First-principles data

| compound | space group | case | theory | remark | result |
|---|---|---|---|---|---|
| amorphous ternary oxide containing indium and zinc in a mole ratio of 2 to 1 | - | O atom (of a hydroxyl; neighbours Zn at 1.98 Å (which has 4 O), In at 2.09 Å (5 O), In at 2.52 Å (6 O); H at 0.977 Å; 0.98 Å from the defect) at interstitial H (charge -1; as a hydroxyl; nearest metals In at 2.4 Å, In at 2.5 Å, In at 2.6 Å, Zn at 2.6 Å and In at 2.9 Å) | HSE06 ΔSCF on r²SCAN geometries | a learned potential made the glass; the structure isn't a minimum in HSE06; it may ionize in a larger cell; metals trap two of the electrons, and in HSE06 such forms are almost never as stable as charge +1; includes a lasting rearrangement of the glass; without the cell's charged background, about 0.2 eV higher per unit of positive charge | ΔBE(O 1s) relative to the O mean in the defect-free film 1.33 eV |
| amorphous ternary oxide containing indium and zinc in a mole ratio of 1 to 5 | - | O atom (of a hydroxyl; neighbours Zn at 1.91 Å (which has 4 O), Zn at 1.94 Å (4 O), Zn at 2.13 Å (5 O); H at 0.994 Å; 0.99 Å from the defect) at interstitial H (charge -1; as a hydroxyl; nearest metals Zn at 2.0 Å, Zn at 2.3 Å, Zn at 2.5 Å, Zn at 2.5 Å and Zn at 2.8 Å) | LAK ΔSCF on r²SCAN geometries | a learned potential made the glass; it may ionize in a larger cell; metals trap two of the electrons, and in HSE06 such forms are almost never as stable as charge +1; without the cell's charged background, about 0.2 eV higher per unit of positive charge | ΔBE(O 1s) relative to the O mean in the defect-free film 1.06 eV |
| amorphous ternary oxide containing indium and zinc in a mole ratio of 1 to 2 | - | O atom (neighbours Zn at 1.88 Å (which has 3 O), Zn at 1.99 Å (4 O), Zn at 2.14 Å (4 O), In at 2.20 Å (6 O); 3.05 Å from the defect) at an O vacancy (charge +2; the missing O was bonded to 4 Zn; nearest metals Zn at 2.0 Å, Zn at 2.1 Å, Zn at 2.3 Å, Zn at 2.5 Å and Zn at 3.5 Å) | HSE06 ΔSCF on r²SCAN geometries | not checked against measurements; a learned potential made the glass; includes a lasting rearrangement of the glass; without the cell's charged background, about 0.2 eV higher per unit of positive charge | ΔBE(O 1s) relative to the O mean in the defect-free film 0.39 eV |
| SiO₂ on Si₀.₇₅Ge₀.₂₅(110) biaxially strained to the Si lattice constant | - | O atom (bonded to 1 P at 1.59 Å and 1 Si at 1.60 Å with an angle of 159°; bonded to the added P; 3.9 Å into the amorphous SiO2 from the interface) at a Si dangling bond (backed by three O) with P in place of the Si (charge 0; 4.3 Å into the amorphous SiO2 from the interface) in a stack | PBEsol ΔSCF on HSE06 geometries | atoms' shifts narrowly missed their lab check; one small model of the interface | O 1s core-level shift relative to the same atom in the defect-free structure 0.01 eV; initial-state O 1s binding energy shift relative to the same atom in the defect-free structure 0.28 eV; O 1s chemical shift due to final-state effects, relative to the same atom in the defect-free system -0.27 eV |
| amorphous In-Ga oxide (In:Ga = 1:2) | - | O atom (neighbours Ga at 1.85 Å (which has 4 O), Ga at 1.90 Å (5 O), In at 2.11 Å (5 O); 2.6 Å from the defect) at an O vacancy (charge +2; the missing O was bonded to 3 Ga; nearest metals Ga at 1.8 Å, Ga at 2.1 Å, Ga at 2.8 Å, In at 3.1 Å and Ga at 3.5 Å) | LAK ΔSCF on r²SCAN geometries | not checked against measurements; a learned potential made the glass; without the cell's charged background, about 0.2 eV higher per unit of positive charge | ΔBE(O 1s) relative to the O mean in the defect-free film 0.26 eV |
| hydroxylated α-cristobalite SiO₂(101) (single silanols, 4.9 OH/nm²) | - | O atom (in a molecule with no bond to the surface; bonded to C and Si; accepting an H bond from O; one of 2 alike) of intact adsorbed SiHMe(OEt)2, adsorbed at a surface density of 0.61 × 10¹⁴ per cm² | r²SCAN ΔSCF on r²SCAN+rVV10 geometries | not checked against measurements | core-level O 1s binding-energy shift (relative to O bonded to C and Si in gaseous SiHMe(OEt)2) 0.58 eV; initial-state part of the O 1s shift (relative to O bonded to C and Si in gaseous SiHMe(OEt)2) 1.34 eV; final-state (screening) part of the O 1s shift (relative to O bonded to C and Si in gaseous SiHMe(OEt)2) -0.76 eV |
| all-amorphous ZrO₂-on-SiO₂ stack | - | O atom (bonded to 3 Zr at 1.96 to 2.18 Å; 3.3 Å from the defect's centre; 1.6 Å into the amorphous ZrO2 from the interface) at an O vacancy (charge +2; 2.8 Å into the amorphous ZrO2 from the interface) in a stack | HSE06 ΔSCF | atoms' shifts narrowly missed their lab check; one small model of the interface; includes a wider rearrangement of the stack; atoms move off their sites | O 1s core-level shift relative to the same atom in the defect-free structure 1.06 eV |
| all-amorphous HfO₂-on-Al₂O₃ stack | - | O atom (bonded to 3 Al at 1.76 to 1.95 Å; 3.8 Å from the defect's centre; 5.6 Å into the amorphous Al2O3 from the interface) at interstitial H (charge +1; 4.9 Å into the amorphous Al2O3 from the interface) in a stack | r²SCAN ΔSCF on HSE06 geometries | atoms' shifts narrowly missed their lab check; one small model of the interface | O 1s core-level shift relative to the same atom in the defect-free structure 1.47 eV |
| cubic indium(III) phosphide | No. 216 | nearest-neighbor Cd(In)–O(P) pair, charge 0, atom: O with 3 In at 2.24 Å and 1 Cd at 2.69 Å, part of the defect | r²SCAN ΔSCF | such values missed their lab check; HSE06 may give another structure; one k-point can split like atoms by about 0.3 eV | ΔE_B(O 1s) relative to O_P (q = +1) -0.48 eV; initial-state contribution to the O 1s core-level shift relative to substitutional O on the P site in charge state +1 -0.61 eV; final-state component of the O 1s CLS (vs. O_P with q = +1) 0.13 eV |
| monoclinic HfO2 | P21/c | In on Hf's site next to In on Hf's site, charge 0, atom: O with 1 O at 1.50 Å, 1 In at 2.16 Å and 1 Hf at 2.22 Å, 2.2 Å from the defect | PBEsol ΔSCF on r²SCAN geometries | such values missed their lab check; less sure, as charge may have moved towards the hole | oxygen 1s core-electron binding energy minus its value at the same site in the defect-free lattice 2.16 eV; O 1s BE shift referenced to the mean over O sites in the pristine host 1.92 eV |
| non-crystalline In–Ga–Zn oxide with [In]:[Ga]:[Zn] = 5:1:3 | - | O atom (neighbours Zn at 1.91 Å (which has 4 O), Zn at 1.93 Å (4 O), In at 2.12 Å (4 O); 2.85 Å from the defect) at an O vacancy holding two H (charge 0; as two H on metals; the missing O was bonded to 2 In, 1 Ga and 1 Zn; nearest metals Zn at 2.1 Å, Ga at 2.1 Å, In at 2.2 Å, In at 2.3 Å and In at 3.4 Å) | LAK ΔSCF on r²SCAN geometries | not checked against measurements; a learned potential made the glass | ΔBE(O 1s) relative to the O mean in the defect-free film -0.77 eV |
| SiO₂/GaN system (polar GaN orientations) | - | O atom (bonded to 1 Si at 1.58 Å and 1 Ga at 1.85 Å with an angle of 115°; 2.6 Å from the defect's centre; 1.4 Å into the amorphous SiO2 from the interface at the N face (000-1) of GaN) at an O vacancy (charge 0; 1.7 Å into the amorphous SiO2 from the interface at the N face (000-1) of GaN) in a stack | PBEsol ΔSCF on HSE06 geometries | atoms' shifts narrowly missed their lab check; one small model of the interface | O 1s binding energy shift relative to the average inside the defect-free amorphous SiO₂ -1.56 eV; O 1s ΔBE (initial-state part, ref. mean BE inside a-SiO₂ without the defect) -0.57 eV; screening contribution to the O 1s binding-energy shift with respect to the average inside the a-SiO₂ without the defect -0.99 eV |
| HfSiO4 | I41/amd | Al on Si's site next to interstitial H, charge 0, atom: O with 1 H at 0.99 Å, 1 Al at 1.80 Å and 2 Hf at 2.20 to 2.40 Å, 1.0 Å from the defect | r²SCAN ΔSCF | such values missed their lab check | ΔBE(O 1s) vs. defect-free bulk 1.73 eV; initial-state O 1s binding-energy shift with respect to the pristine crystal 1.28 eV; final-state relaxation contribution to the O 1s BE shift from the perfect-lattice value 0.45 eV |
| amorphous ternary oxide containing indium and gallium in a mole ratio of 1 to 5 | - | O atom (neighbours Ga at 1.90 Å (which has 4 O), Ga at 1.93 Å (4 O), Ga at 1.97 Å (4 O); 1.5 Å from the defect) at an O vacancy (charge +2; the missing O was bonded to 3 Ga; nearest metals Ga at 1.4 Å, Ga at 2.2 Å, Ga at 2.4 Å, Ga at 3.4 Å and Ga at 3.5 Å) | r²SCAN ΔSCF | not checked against measurements; a learned potential made the glass; the structure isn't a minimum in HSE06; includes a lasting rearrangement of the glass; without the cell's charged background, about 0.2 eV higher per unit of positive charge | ΔBE(O 1s) relative to the O mean in the defect-free film 0.80 eV |
| SiO₂/Si(001) under 1.5% biaxial compressive strain | - | O atom (bonded to 1 H at 1.05 Å and 2 Si at 1.72 Å; bonded to the added H; 4.2 Å into the amorphous SiO2 from the interface) at interstitial H (charge +1; 4.8 Å into the amorphous SiO2 from the interface) in a stack | HSE06 ΔSCF | atoms' shifts narrowly missed their lab check; one small model of the interface | O 1s core-level shift relative to the same atom in the defect-free structure 3.12 eV |
| clean amorphous Al₂O₃ surface | - | O atom (bonded to H and C, and to Al of the surface) of intact adsorbed acetylacetone (enol), adsorbed at a surface density of 0.90 × 10¹⁴ per cm² | r²SCAN ΔSCF on r²SCAN+rVV10 geometries | not checked against measurements; one small patch, and a learned potential made the glass; at best metastable, as a reacted form is lower | core-electron binding-energy shift of O 1s relative to O bonded to H and C in Hacac vapour 0.59 eV; initial-state part of the O 1s shift (relative to O bonded to H and C in gaseous Hacac) 1.40 eV; final-state (screening) part of the O 1s shift (relative to O bonded to H and C in gaseous Hacac) -0.81 eV |
| H-covered Ru(0001) (θ = 1 ML, fcc sites) | - | O atom (bonded to C and Si; one of 3 alike) of intact adsorbed (3-aminopropyl)triethoxysilane, adsorbed at a surface density of 0.63 × 10¹⁴ per cm² | RPBE ΔSCF on r²SCAN+rVV10 geometries | not checked against measurements; at best metastable, as a reacted form is lower; the hole is probably overscreened in this small cell | core-level O 1s binding-energy shift (relative to O bonded to C and Si in gaseous APTES, after adding the adsorbate-free surface's work function) 0.39 eV |
| bare Si0.5Ge0.5(100), with buckled dimers (p(2×2)) | - | O atom (in O3Ru; bonded to Ru, and to Si of the surface) of reacted RuO4 (split into ORu (on Ge and Si), 2 × O (on Ge and Si) and O (on Si)), coverage 0.82 per nm² | r²SCAN ΔSCF on r²SCAN+rVV10 geometries | not checked against measurements; one random arrangement of the alloy; other products may be lower | O 1s XPS chemical shift referenced to the O atom bonded to Ru in the free RuO₄ molecule -5.18 eV; initial-state contribution to the O 1s core-level shift relative to O bonded to Ru in gas-phase RuO₄ -3.21 eV; O 1s core-level shift minus its initial-state part, relative to O bonded to Ru in gas-phase RuO₄ -1.97 eV |
| amorphous ternary oxide containing gallium and zinc in a mole ratio of 1 to 1 | - | O atom (neighbours Ga at 1.80 Å (which has 4 O), Ga at 1.88 Å (4 O), Zn at 1.95 Å (5 O)), melt-quench model no. 4, without defects | HSE06 ΔSCF on r²SCAN geometries | not checked against measurements; a learned potential made the glass | ΔBE(O 1s) relative to the O mean in the defect-free film 0.06 eV |
| hexagonal La₂O₃ with a bare (0001) surface | - | O atom (bonded to C, and to La of the surface; one of 3 alike) of intact adsorbed Mo(CO)6, adsorbed at a surface density of 0.83 × 10¹⁴ per cm² | HSE06 ΔSCF on r²SCAN+rVV10 geometries | not checked against measurements; a bond of the surface opens; a little less sure, as it converged slowly | core-level O 1s binding-energy shift relative to O bonded to C in gaseous hexacarbonylmolybdenum -2.14 eV |
| amorphous In-Ga-Zn oxide (In:Ga:Zn = 1:1:2) | - | O atom (of a hydroxyl; neighbours Zn at 1.98 Å (which has 4 O), In at 2.24 Å (6 O), In at 2.39 Å (6 O); H at 0.968 Å; 0.97 Å from the defect) at interstitial H (charge -1; as a hydroxyl; nearest metals Zn at 2.4 Å, In at 2.6 Å, In at 2.7 Å, Ga at 2.9 Å and Zn at 2.9 Å) | LAK ΔSCF on r²SCAN geometries | a learned potential made the glass; it may ionize in a larger cell; metals trap two of the electrons, and in HSE06 such forms are almost never as stable as charge +1; includes a lasting rearrangement of the glass; without the cell's charged background, about 0.2 eV higher per unit of positive charge | ΔBE(O 1s) relative to the O mean in the defect-free film 1.68 eV |
| clean C54-TiSi₂(001) | - | O atom (bonded to C and Ti, and to Ti of the surface; one of 2 alike) of intact adsorbed Ti(OiPr)4, adsorbed at a surface density of 0.64 × 10¹⁴ per cm² | PBEsol ΔSCF on r²SCAN+rVV10 geometries | not checked against measurements; the thin slab distorts; the surface is metastable, as it has a lower form | core-level O 1s binding-energy shift (relative to O bonded to C and Ti in gaseous Ti(OiPr)4, after adding the adsorbate-free surface's work function) -1.14 eV |
| monoclinic ZrO2 | P21/c | Te on O's site, charge +2, on the O site with 3 Zr at 2.05 to 2.16 Å, atom: O with 3 Zr at 2.14 to 2.30 Å and 1 Te at 2.20 Å, 2.2 Å from the defect | HSE06 ΔSCF on r²SCAN geometries | such values missed their lab check | oxygen 1s core-electron binding energy minus its value at the same site in the defect-free lattice 0.75 eV; O 1s BE shift referenced to the mean over O sites in the pristine host 0.50 eV |
| amorphous HfO₂ on single-layer WSe₂ | - | O atom (bonded to 3 Hf at 2.09 to 2.19 Å; 3.1 Å from the defect's centre; 4.6 Å into the amorphous HfO2 from the interface) at an O vacancy (charge +2; 6.4 Å into the amorphous HfO2 from the interface) in a stack | HSE06 ΔSCF on HSE06+D3(BJ) geometries | atoms' shifts narrowly missed their lab check; one small model of the interface; includes a wider rearrangement of the stack; an unsure alignment; atoms move off their sites; the defect has rebonded away from its first site | O 1s binding energy shift relative to the average inside the defect-free amorphous HfO₂ 0.59 eV |